DFT results

Compound; Space group; Functional; Volume [Å³ per atom]
AuSe₃; P4/mmm; LDA; 20.9